Computed values

r2SCAN-D4//ωB97X-D3(BJ) gives the F-loss channel forming Si(OSiH₃)⁻ in DEA to gaseous SiF(OSiH₃) (remark: not checked against measurements) a thermochemical threshold energy at 0 K of 5.49 eV.

DFT-r2SCAN gives the point defect Sr_Hf in monoclinic hafnium dioxide (net spin 1 μB at charge +1 and 0 μB at charge 0, in a metastable form at charge 0) (remark: the host also self-traps holes; such energies were too low in their lab check) a vertical photoionization energy (hole release from charge +1) of 1.32 eV.

PBEsol on rescaled r2SCAN geometries predicts that an isolated 0.8 nm thick (0001) slab of molybdenum monophosphide in P-6m2 (5 atomic layers, both faces Mo-terminated, with 5.5 H atoms/nm² adsorbed in an ordered layer on the top face, 300 K, current along [11-20]) (remark: not checked against measurements; functionals differ widely on its moments) has a ballistic conductance per width (Fermi level shifted by -0.2 eV) of 7.49 G₀/nm, a ballistic conductance per width (Fermi level shifted by -0.1 eV) of 8.26 G₀/nm, a ballistic conductance per width (Fermi level shifted by +0.1 eV) of 6.12 G₀/nm and a ballistic conductance per width (Fermi level shifted by +0.2 eV) of 5.25 G₀/nm.

rev-vdW-DF2 predicts that atomic O adsorbed on bare NiSi(010), in the setting Pnma, whose b is the shortest axis (coverage 0.89 per nm²) (remark: may include a relaxation of the slab itself; the thin slab distorts; the surface is metastable, as it has a lower form; a bond of the surface opens) has a shortest bond from adsorbate O to surface Si of 1.72 Å.

r2SCAN+rVV10//rev-vdW-DF2 gives H loss from cyclic CH₂CH₂CH₂CH₂CH* to cyclic CH₂CH₂CH₂CHCH* and adsorbed H on Al-terminated Al₃Ti(110) (remark: not checked against measurements) a reaction energy (each species adsorbed separately) of 0.36 eV.

rev-vdW-DF2 gives an adlayer of acac on Si-terminated NiSi2(111) (1.54 nm² cell, acac: acetylacetonate) (remark: lies above a mixture of thinner and denser layers in rev-vdW-DF2) a work function (3.3 per nm²) of 3.37 eV and a mean Bader charge per adsorbate (3.3 per nm²) of -1.23 e.

DFT-HSE06 gives phosphorus substituting for a threefold-coordinated silicon atom bonded to three nitrogen atoms close to the interface of SiO₂ on Si₃N₄ (2.0 Å into the amorphous Si3N4 from interface 1) (remark: one site in one model) a net spin moment (charge state 0) of 0.00 μB, a length of the P atom's shortest bond, to N (charge state 0) of 1.703 Å and an intrinsic atomic orbital (IAO) charge of the P atom (charge state 0) of 0.99 e.

ωB97M-V//PBE0-D3(BJ) gives the gas-phase reaction InCpMe2 → InMe2 + Cp (remark: not checked against measurements) a bond dissociation enthalpy at 298 K of 255.8 kJ/mol, a Gibbs energy of reaction at 298 K and 1 bar of 198 kJ/mol, a Gibbs energy of reaction at 500 K and 1 bar of 159 kJ/mol and a Gibbs energy of reaction at 700 K and 1 bar of 120 kJ/mol.

r2SCAN on HSE06 geometries gives the N_O-Vac_O complex in indium gallium zinc oxide in P2/m (Ga and Zn ordered in rows, charge 0, spin 1/2, on the O site with 2 Ga and 2 Zn at a mean 1.99 Å and the O site with 2 Ga and 2 Zn at a mean 2.03 Å, about C1 symmetry, nucleus: In with 6 O at 2.15 to 2.23 Å, 3.64 Å from the atom with the most spin) (remark: this charge is never the stable one) a quadrupole coupling eQVzz/h of ¹¹⁵In of 148 MHz and a net spin on the atom (in its Voronoi cell) of 0.005 electrons.

DFT-r2SCAN predicts that the Σ11 (441)/(-2-25)[1-10] asymmetric tilt grain boundary in diamond-cubic Si (remark: from thin grains and few k-points, so it can be tenths of an eV off) has a calculated band gap of 0.75 eV.

r2SCAN-D4//ωB97X-D3(BJ) gives the electron-induced heterolytic cleavage C₃H₆ → CH₃CCH₂⁺ + H⁻ in the gas phase (parent molecule: propene) (remark: not checked against measurements) a thermochemical threshold energy at 0 K of 11.16 eV.

harmonic transition-state theory on r2SCAN+rVV10//rev-vdW-DF2 gives CH₂C(CH₂)N* dissociation to CH₂CN* + CH₂* on CoSi₂(111)-Si (remark: the same calculation in rev-vdW-DF2 missed its lab check on barriers) a log10 of the forward rate constant in s⁻¹ (200 °C) of -3.9, a log10 of the forward rate constant in s⁻¹ (300 °C) of -0.8, a log10 of the forward rate constant in s⁻¹ (400 °C) of 1.4 and a log10 of the backward rate constant in s⁻¹ (300 °C, per site at unit coverages) of 4.0.

HISS predicts that C on Si's site near the interface of nitrided SiO2 on 4H-SiC(11-20) (0.9 Å into the 4H-SiC from interface 2, at a site bonded to 1 C + 2 N + 1 O) (remark: one site in one model; shallow levels aren't counted) has a stable charge with the Fermi level at the VBM of 4H-SiC of 1 e and a stable charge with the Fermi level at the CBM of 4H-SiC of 0.00 e.

r2SCAN+rVV10 gives an O atom (bonded to C and Al, and to Al of the surface) of intact adsorbed AlMe2(OiPr) on bare (0001) surface of α-Al₂O₃ (coverage 0.73 per nm²) (remark: at best metastable, as a reacted form is lower) a bond length O-C of 1.44 Å, a bond length O-Al of 1.91 Å, a bond length O-Al (to the surface) of 1.86 Å and a height above the adsorbate-free surface's top heavy atom of 1.9 Å.

DFT-r2SCAN predicts that the Si_N-Hᵢ complex in β-trisilicon tetranitride (charge 0, C1 but nearly Cs symmetry, local vibrational mode: the highest of 2, mainly a stretch of Si-H) has a share of the mode's kinetic energy (on the defect's H) of 0.97, a share of the mode's kinetic energy (on a Si 1.48 Å from the defect's H) of 0.03 and an angle of the motion from the c axis (for the defect's H) of 90 degrees.

DFT-r2SCAN gives the point defect Niᵢ in ditantalum carbide in P-3m1 (remark: not checked against measurements) a solution energy (against bulk Ni) of 3.65 eV.